First-principles data

Compound  Symmetry  Case  Theory  Remark  Result
HfO₂  -  O knock-on, baddeleyite, monoclinic angle β = 99°, a < b < c, 4 Hf nearest neighbours, 192-atom box at 0 K, PKA ~3° off the line of a bond, moving away from that neighbour, 43° off the direction to a bonded neighbour, 129° from c, path passing 0.9 Å from the O atom 3.7 Å in front, single trajectory with a 35.7 eV PKA  r2SCAN molecular dynamics  -  potential energy relative to the perfect crystal at 27.46 fs 16.09 eV; potential energy relative to the perfect crystal at 42.23 fs 19.68 eV; potential energy relative to the perfect crystal at 62.63 fs 20.01 eV; potential energy relative to the perfect crystal at 93.58 fs 25.44 eV; potential energy relative to the perfect crystal at 140.97 fs 23.99 eV; potential energy relative to the perfect crystal at 208.14 fs 20.59 eV
GaSb  F4̄3m, #216  Sb knock-on, single 11.9 eV recoil event, 4 Ga nearest neighbours, 144-atom supercell at 0 K, initial velocity ~3° from [111] and 68° from the vector to one of those neighbours, aimed to miss the Ga atom 4.5 Å ahead by 2.3 Å  r²SCAN  not checked against measurements  excess potential energy ΔE_pot over the pristine lattice at the trajectory's highest-energy snapshot 10.31 eV
S₂W  -  S knock-on, 2H, 3-fold W-coordinated PKA, 150 atoms, T = 0 K, r2SCAN+rVV10 lattice constants, PKA direction [0.8 -1 0.2 -0.14] at 60° to a bond, impact parameter 1.4 Å on the S atom 2.8 Å ahead, one run, E_PKA = 14.3 eV  RPBE on r2SCAN geometries  not checked against measurements  excess potential energy ΔE_pot over the pristine lattice at the trajectory's highest-energy snapshot 11.08 eV
Sb2Te3  -  recoiling Sb atom, tetradymite structure, bonded to 6 Te, 140-atom cell at 0 K, at r2SCAN+rVV10's lattice, kicked along [-0.84 1 -0.16 -0.28], 14° from pointing at a bonded neighbour, on a line that passes 0.8 Å from the Te atom 3.1 Å ahead, one trajectory after a recoil of 10.9 eV  HSE06 on r2SCAN geometries  not checked against measurements  excess potential energy ΔE_pot over the pristine lattice at the trajectory's highest-energy snapshot 6.71 eV